compound, symmetry, theory, remark, result
"cubic ZnS (111)A on a rhombohedral NaHoS₂ (0001) substrate, coincidence cell 3", -, r²SCAN+rVV10 with HSE06 band edges, 4f levels left out, valence band offset ΔEv (positive if lower in the substrate) 0.660 eV; conduction band offset ΔEc (positive if lower in the substrate) 0.954 eV
TaSi₃/a-HfO₂, -, r²SCAN with HSE06 band edges, a learned potential made the glass; doubtful, Schottky barrier to the valence band 3.88 eV
"BaSnO₃/BaZrₓSn₁₋ₓO₃ (x = 0.25) heterostructure, pseudomorphic on BaSnO₃(001)", -, a dielectric-dependent hybrid+SOC, this method failed a lab check: barrier for electrons, conduction band offset ΔEc (positive if lower in the first layer) 1.67 eV
a-P₀.₇Hf₀.₃O₂.₃₅–GaN interface, -, dielectric-dependent PBE0, a learned potential made the glass, calculated gate dielectric bandgap 8.91 eV
cubic Na₂Se (110) on a cubic CdTe (110) substrate, -, r²SCAN+rVV10 with HSE06 band edges, -, valence band offset ΔEv (positive if lower in the substrate) -1.19 eV; conduction band offset ΔEc (positive if lower in the substrate) 0.469 eV
TiN on CdSe (101̄0), -, r²SCAN with HSE06 band edges, this method failed a lab check: a barrier's change between two contacts on one III–V crystal; this method failed a lab check: a barrier's change between two nitrides or other such compounds on Si or Ge, Schottky barrier to the conduction band -0.112 eV; Schottky barrier to the valence band 1.53 eV
"In₀.₂₅Ga₀.₇₅As₀.₆₈₇₅Sb₀.₃₁₂₅/AlAs₁₋ₓSbₓ (x = 0.75) heterostructure, pseudomorphic on InP(001)", -, HSE06+SOC, -, conduction band offset ΔEc (positive if lower in the first layer) 0.603 eV; valence band offset ΔEv (positive if lower in the second layer) 0.110 eV; calculated energy gap of the first layer 0.550 eV; calculated energy gap of the second layer 1.26 eV
P4/nmm LaOCl(001) on P4/nmm ThOS(001), -, r²SCAN+rVV10 with HSE06 band edges, -, valence band offset ΔEv (positive if lower in the substrate) -1.40 eV; conduction band offset ΔEc (positive if lower in the substrate) 2.36 eV
cubic CaF₂ (110) on a rosiaite-type PbSb₂O₆ (112̄0) substrate, -, r²SCAN+rVV10 with HSE06 band edges, -, valence band offset ΔEv (positive if lower in the substrate) -2.97 eV; conduction band offset ΔEc (positive if lower in the substrate) 3.31 eV
cubic RbBr (100) on a rhombohedral RbLaO₂ (101̄4) substrate, -, r²SCAN+rVV10 with HSE06 band edges, -, valence band offset ΔEv (positive if lower in the substrate) -1.89 eV; conduction band offset ΔEc (positive if lower in the substrate) -1.28 eV
InSe on PbI2, -, HSE06 with r²SCAN's spin-orbit shift, -, calculated energy gap of the bottom layer 2.54 eV; calculated energy gap of the top layer 2.39 eV
Co₂CaO₄, No. 62, r2SCAN meta-GGA, -, calculated bandgap energy 1.3 eV
monoclinic HfZrO₄ (001) [ferroelectric hafnia (100)] on tetragonal Sr₄As₂O (001), -, r²SCAN+rVV10, -, work of separation 1.28 J/m2; closest atomic contact across the interface 2.50 angstrom; potential step due to the interface dipole 1.54 eV
"rhombohedral BaSiF₆ (101̄0) on a cubic Cs₂SnCl₆ (100) substrate, coincidence cell 2", -, r²SCAN+rVV10 with HSE06 band edges, -, valence band offset ΔEv (positive if lower in the substrate) -3.19 eV; conduction band offset ΔEc (positive if lower in the substrate) 3.21 eV
"AlₓGa₁₋ₓN (x = 0.375)/InₓGa₁₋ₓN (x = 0.25) heterostructure, pseudomorphic on Al₀.₀₆₂₅Ga₀.₉₃₇₅N(101̄0)", -, HSE06+SOC, this method failed a lab check: barrier for holes, valence band offset ΔEv (positive if lower in the second layer) -0.458 eV
cubic KMnF₃ (111) on 4H SiC (101̄0), -, r²SCAN+rVV10, -, work of separation 2.06 J/m2; closest atomic contact across the interface 1.62 angstrom; potential step due to the interface dipole -0.742 eV
"cubic KMgF₃ (100) on cubic C (100), coincidence cell 2", -, r²SCAN+rVV10, -, potential step due to the interface dipole -0.827 eV
NiAs on CdSe (0001), -, r2SCAN meta-GGA, -, γ_int 0.743 J/m2
Fd-3m TiW(111) [bcc (111)] on Fm-3m Cs2TeBr6(111), -, r²SCAN+rVV10, this method failed a lab check: work of separation, work of separation 1.54 J/m2
Nb on Ga₂AsSb (001), -, r²SCAN with HSE06 band edges, this method failed a lab check: a barrier's change between two contacts on one III–V crystal; this method failed a lab check: a barrier's change between two nitrides or other such compounds on Si or Ge, Schottky barrier to the conduction band 0.151 eV; Schottky barrier to the valence band 0.260 eV
cubic KMgF₃ (100) on a PbFCl-type NdSF (001) substrate, -, r²SCAN+rVV10 with HSE06 band edges, 4f levels left out, valence band offset ΔEv (positive if lower in the substrate) -1.89 eV; conduction band offset ΔEc (positive if lower in the substrate) 5.85 eV
Hf₃P, No. 82, r2SCAN meta-GGA, -, calculated bandgap energy 0.0 eV
monolayer SnS2 on Ta2Se, -, r²SCAN+rVV10, -, unrelaxed W_sep 0.361 J/m2; equilibrium interlayer distance deq 3.20 angstrom; work function Φ of the contact 3.77 eV; vacuum-level shift ΔE_vac upon sheet adsorption 1.38 eV
"trigonal Ta₂C (0001) on hexagonal GaN (0001)A, coincidence cell 2", -, r²SCAN+rVV10, this method failed a lab check: work of separation, work of separation 4.98 J/m2
"ZnₓCd₁₋ₓSe (x = 0.3125)/Zn₀.₂₅Mg₀.₇₅Se₀.₇₅Te₀.₂₅ heterostructure, pseudomorphic on InP(001)", -, HSE06+SOC, -, conduction band offset ΔEc (positive if lower in the first layer) 0.929 eV; valence band offset ΔEv (positive if lower in the second layer) 0.123 eV; calculated energy gap of the first layer 1.56 eV; calculated energy gap of the second layer 2.61 eV
"orthorhombic Zn₂SnO₄ (001) [spinel (100)] on cubic BaSnO₃ (110), coincidence cell 2", -, r²SCAN+rVV10, -, work of separation 1.45 J/m2; closest atomic contact across the interface 2.06 angstrom; potential step due to the interface dipole 0.0536 eV
"delafossite PtCoO₂ (0001) on CsCl-type LiTl (111), coincidence cell 2", -, r²SCAN+rVV10, -, work of separation 4.12 J/m2; closest atomic contact across the interface 2.51 angstrom; V_CPD 2.08 eV
"β-(AlₓGa₁₋ₓ)₂O₃ (x = 0.125)/β-(AlₓGa₁₋ₓ)₂O₃ (x = 0.625) heterostructure, pseudomorphic on β-AlIn₀.₂₅Ga₀.₇₅O₃(001)", -, a dielectric-dependent hybrid+SOC, this method failed a lab check: barrier for holes, valence band offset ΔEv (positive if lower in the second layer) 0.175 eV
Ni (100) contact to 1L-GaSe, -, r²SCAN+rVV10 with HSE06 band edges, "this method failed a lab check: a barrier's change between two contacts, against spectra", Schottky barrier to the conduction band 0.938 eV; Schottky barrier to the valence band 2.05 eV
amorphous SiO2/HfO2 with an oxide layer of Ba, -, r2SCAN meta-GGA, a learned potential made the glass, additional thickness 3.11 angstrom; ΔE per cation vs. crystalline oxide -1.42 eV
Al₃Ca/a-Al₂O₃, -, r²SCAN with HSE06 band edges, a learned potential made the glass; doubtful, Schottky barrier to the valence band 4.97 eV
GaIn₃N₄, No. 31, r2SCAN meta-GGA, -, magnetic moment 0.0 μB/atom